First-principles data

Calculations on a neutral native indium interstitial (Inᵢ) in Ga₂InScSe₆ in P3̄m1, trigonal (40-atom cell, from the pure elements) with r2SCAN meta-GGA (remark: doubtful: it includes the strain energy of another functional's geometry) yield a defect formation energy of -1.87 eV.
With DFT (PBEsol), we obtain for a CuCo₂(001) slab in C2/m, monoclinic (11.3 Å film) a DOS near E_F (about ±0.2 eV) of 0.982 states/eV per atom, a spin polarization near the Fermi level of -66.15 % and a highest spin magnetic moment among all atomic sites of 1.824 Bohr magnetons.
With optB88-vdW, we obtain for a neutral selenium-on-palladium antisite defect (SePd) in PdSe in P3̄m1, trigonal (36-atom cell, Se-rich) (remark: doubtful: it includes the strain energy of another functional's geometry) a defect formation energy of 1.35 eV.
With r2SCAN meta-GGA, we obtain for a Pb₃Ba(0001) slab in R3̄m, rhombohedral (5.7 Å film) a DOS near E_F (about ±0.2 eV) of 0.439 states/eV per atom.
Calculations on AlLiSi in P4/nmm, tetragonal with DFT (PBE) yield a DOS near E_F (about ±0.4 eV) of 0.172 states/eV per atom.
Calculations on a neutral germanium-on-tin antisite defect (GeSn) in Sn₂GeSe₆ in C2/m, monoclinic (27-atom cell) with PBE+D3(BJ) yield a mean radial shift ⟨Δr⟩ of the defect's first neighbours (negative if inward) of -0.107 Å and a max. displacement of host atoms of 0.120 Å.
With GW (G₀W₀@PBE), we obtain for Al3Ga3P2As3Sb in Cm a calculated energy gap of 1.46 eV.
Calculations on a neutral gallium-on-germanium antisite defect (GaGe) (site 1 of 2) in GaGe₂SbTe₅ in P3m1, trigonal (36-atom cell, from the pure elements) with rev-vdW-DF2 yield a defect formation energy of -0.21 eV.
With DFT (PBEsol), we obtain for In₂AuAgO₄ in P6̄m2, hexagonal a volume per atom of 14.6 Å3/atom.
With PBE+D3(BJ), we obtain for a two-dimensional crystal of YBr₃ in C2/m, monoclinic (2 layers) a mean nearest-neighbor separation of 2.794 Å, a vertical height h between the lowest and highest atoms of 9.633 Å and an average layer-to-layer distance of 6.418 Å.
With PBE+D3, we obtain for a SnSiO₄(100) slab in C2, monoclinic (5.0 Å film) (remark: doubtful: it includes the strain energy of another functional's geometry) a γ_surf of 1.26 J/m^2.
Calculations on a Co₂AsI(112̄0) slab in P6̄m2, hexagonal (7.2 Å film) with DFT (PBEsol) yield a workfunction of 4.48 eV.
Calculations on a neutral vacant oxygen site (VO) (next to 2 Sn) in SnTiBa₂O₆ in Amm2, orthorhombic (30-atom cell, from the pure elements) with DFT (PBEsol) yield a defect formation energy of 4.12 eV.
Calculations on the (100) surface of Mn2SiGe in P21 (9.1 Å film) with DFT (PBEsol) yield a net magnetic moment μ of 0.80 μ_B/atom.
With DFT-LDA, we obtain for AlGaN₂ in P3m1, trigonal a formation energy from the elements of -1.27 eV/atom.
Calculations on a Zn₂HgCdS₄(010) slab in Cm, monoclinic (7.9 Å film) with DFT (PBEsol) yield an electron affinity χ of 4.22 eV.
Calculations on Hg₁₅GaSr₁₆ in Fm3̄m, cubic with r2SCAN meta-GGA yield a DOS near E_F (about ±0.4 eV) of 0.643 states/eV per atom.
Calculations on a neutral vacant aluminum site (VAl) in AlAg in P6̄m2, hexagonal (under +0.8% of biaxial strain in the (0001) plane, 36-atom cell) with DFT-LDA (remark: doubtful) yield a DOS near E_F (about ±0.4 eV) of 0.242 states/eV per atom.
Calculations on InTe in R3m with PBE+D3(BJ) yield a length of lattice vector a of 4.324 Å, a c-axis length of 26.07 Å, a ρ of 5.722 g/cc, a mean nearest-neighbor separation of 2.825 Å and an average layer-to-layer distance of 8.691 Å. When InTe (tetragonal, I4/mcm) is measured, the density is 6.29 g/cm³.
Calculations on an Al₄P₃As(112̄0) slab in R3m, rhombohedral (9.8 Å film) with DFT (PBE) yield an IP of 5.56 eV.
Calculations on a ZnMg₃O₄(110) slab in P4/mmm, tetragonal (4.3 Å film) with MACE-MPA-0 (machine-learned potential) yield a γ_surf of 0.70 J/m^2.
Calculations on In3P2Sb in C2221 with PET-MAD-S 1.6 (machine-learned potential) yield a formation energy from the elements of -0.29 eV/atom.
Calculations on Ni2AlIn5 in P2/m with vdW-DF-cx yield a formation energy from the elements of 0.15 eV/atom.
With DFT (PBE), we obtain for a Sn₂CuAu(112̄0) slab in P3̄m1, trigonal (4.3 Å film) a mean nearest-neighbor separation of 2.644 Å, a film thickness measured between the outermost atomic centers of 2.459 Å and a smallest interatomic separation of 2.634 Å.
Calculations on a sheet of BiTaS4 in Cm (1 layer) with PBE+D3(BJ) yield an energy of cleavage of 0.41 J/m^2.
Calculations on a ZnCdMg₂O₄(110) slab in P4mm, tetragonal (6.6 Å film) with DFT (PBEsol) yield a γ_surf of 0.68 J/m^2.
Calculations on the (001) surface of rock-salt RbBr in Fm-3m (13.6 Å film) with HSE06 hybrid DFT yield an IP of 6.61 eV.
With DFT (PBEsol), we obtain for ZrHfGe₂O₈ in I4̄m2, tetragonal a length of lattice vector a of 6.677 Å, a c-axis length of 6.253 Å, a ρ of 6.468 g/cc, a mean nearest-neighbor separation of 1.811 Å and an average distance between Ge and its 4 nearest neighbours of 1.750 Å.
With DFT (PBEsol), we obtain for PbZnPdRu in P4mm, tetragonal a volume per atom of 16.0 Å3/atom.
With r2SCAN meta-GGA, we obtain for a neutral Te vacancy (site 6 of 6) in MgCd3Zn2Te6 in P3m1 (36-atom cell, from the pure elements) (remark: doubtful: it includes the strain energy of another functional's geometry) a defect formation energy of 3.11 eV.
With HSE06 hybrid DFT, we obtain for the (100) surface of CuIn2PS2 in I-4m2 (4.0 Å film) an IP of 5.71 eV.
Calculations on a sheet of skippenite (Bi2Se2Te) in R-3m (3 layers) with MACE-MPA-0+D3(BJ) (machine-learned potential) yield an energy of cleavage of 0.39 J/m^2.